Calculated properties

| compound | space group | system | functional | remark | result |
|---|---|---|---|---|---|
| SiGe | Pmm2 | under biaxial strain of +3% in the (001) plane, other dimensions fixed | r2SCAN | - | strain energy Es 22.87 meV per atom; average in-plane stress (σxx + σyy)/2 (tensile > 0) 5.269 GPa |
| tetragonal perovskite BTO | - | +0.8% uniaxial deformation along [001] | rigid-ion Morse (force field) | doubtful | strain energy Es 0.340 meV per atom; σ_uniaxial (tensile > 0) 1.026 GPa |
| TiB (titanium monoboride) | Pnma | under biaxial strain of +3% in the (100) plane, other dimensions fixed | CHGNet 0.3.0 (machine-learned potential) | - | strain energy Es 23.44 meV per atom; average in-plane stress (σxx + σyy)/2 (tensile > 0) 11.00 GPa |
| WMoSe4 | P-6m2 | +1.5% biaxial strain in the (0001) plane | PET-OMat-S+D3(BJ) (machine-learned potential) | - | strain energy Es 5.944 meV per atom; average in-plane stress (σxx + σyy)/2 (tensile > 0) 3.134 GPa |
| ScInAl2N4 | P2/m | +2.4% [001]/[010] shear strain | PBEsol | - | strain energy Es 3.091 meV per atom; shear stress σs 4.086 GPa |
| Cd5S4Se | Cm | under biaxial strain of +3% in the (010) plane, other dimensions fixed | PET-OMAD-S (machine-learned potential) | - | strain energy Es 17.45 meV per atom; average in-plane stress (σxx + σyy)/2 (tensile > 0) 3.456 GPa |
| GeSb2STe3 | - | ultrathin sheet, in-plane uniaxial ε = -3%, ⊥ shortest lattice translation | PET-OMat-S (machine-learned potential) | - | strain energy Es 2.870 meV per atom; uniaxial stress (tension positive) -1.405 N/m |
| nitratine (sodium nitrate) | R-3c | under biaxial strain of -3% in the (0001) plane | PBE+D3 | - | strain energy Es 4.563 meV per atom; average in-plane stress (σxx + σyy)/2 (tensile > 0) -1.949 GPa |
| Bi3SbTe6 | Pm | +4.5% biaxial strain in the (001) plane | GFN1-xTB (tight binding) | - | strain energy Es 21.36 meV per atom; average in-plane stress (σxx + σyy)/2 (tensile > 0) 2.455 GPa |
| CoNi2Si6 | I4/mmm | +4.5% [001]/[100] shear strain | GFN1-xTB (tight binding) | doubtful: this method may have relaxed the cell to another structure than the given one | strain energy Es 0.304 meV per atom; shear stress σs 2.020 GPa |
| AuNiPdSn | P3m1 | -1.2% biaxial strain in the (11-20) plane | PET-MAD-S 1.6 (machine-learned potential) | - | strain energy Es 2.009 meV per atom; average in-plane stress (σxx + σyy)/2 (tensile > 0) -1.563 GPa |
| C15 HfV2 | Fd-3m | +2% biaxial strain in the (001) plane | SevenNet-0 (machine-learned potential) | - | strain energy Es 3.393 meV per atom; average in-plane stress (σxx + σyy)/2 (tensile > 0) 1.717 GPa |
| trigonal Se | P3221 | +1.6% biaxial strain in the (10-10) plane | vdW-DF-cx | - | strain energy Es 2.541 meV per atom; average in-plane stress (σxx + σyy)/2 (tensile > 0) 1.091 GPa |
| zinc-blende indium phosphide | F-43m | -2.25% uniaxial deformation along [110] | PET-OMat-S (machine-learned potential) | - | strain energy Es 3.583 meV per atom; σ_uniaxial (tensile > 0) -1.944 GPa |
| zinc-blende ZnS | F-43m | +0.8% uniaxial strain along [111] | Stillinger-Weber (force field) | - | strain energy Es 0.251 meV per atom; σ_uniaxial (tensile > 0) 0.413 GPa |
| Pt3Pd5Ge8 | Pm | +1% biaxial strain in the (100) plane, other dimensions held | MACE-MPA-0 (machine-learned potential) | - | strain energy Es 2.538 meV per atom; average in-plane stress (σxx + σyy)/2 (tensile > 0) 2.372 GPa |
| Nb3W3C5 | Cm | +1.6% biaxial strain in the (001) plane, other dimensions held | SevenNet-l3i5 (machine-learned potential) | - | strain energy Es 8.627 meV per atom; average in-plane stress (σxx + σyy)/2 (tensile > 0) 7.015 GPa |
| Pb5S2Se3 | R-3m | +1% uniaxial deformation along [11-20] | PBE | - | strain energy Es 0.492 meV per atom; σ_uniaxial (tensile > 0) 0.562 GPa |
| Li3Mg3Ag2 | Amm2 | under biaxial strain of +2% in the (001) plane, other dimensions fixed | PET-OMat-S (machine-learned potential) | - | strain energy Es 3.341 meV per atom; average in-plane stress (σxx + σyy)/2 (tensile > 0) 1.431 GPa |
| TiOF (titanium(III) oxyfluoride) | R-3m | under biaxial strain of +1% in the (0001) plane, other dimensions fixed | PET-OMat-S (machine-learned potential) | - | strain energy Es 2.447 meV per atom; average in-plane stress (σxx + σyy)/2 (tensile > 0) 3.733 GPa |
| BSb (boron antimonide) | - | ultrathin sheet, isotropic in-plane strain of +3.6% | PBE+D3(BJ) | - | strain energy Es 56.25 meV per atom; mean in-plane 2D stress (positive = tensile) 3.790 N/m |
| Sb2Se2Te | R3m | under biaxial strain of +1.5% in the (0001) plane | PBE+D3(BJ) | - | strain energy Es 3.163 meV per atom; average in-plane stress (σxx + σyy)/2 (tensile > 0) 1.215 GPa |
| B3 zinc oxide | - | +1.5% uniaxial deformation along [111] | PET-OMat-S (machine-learned potential) | - | strain energy Es 1.453 meV per atom; σ_uniaxial (tensile > 0) 2.525 GPa |
| rutile FeF2 | P42/mnm | -1% uniaxial strain along [100] | PET-OMat-S (machine-learned potential) | - | strain energy Es 0.198 meV per atom; σ_uniaxial (tensile > 0) -0.488 GPa |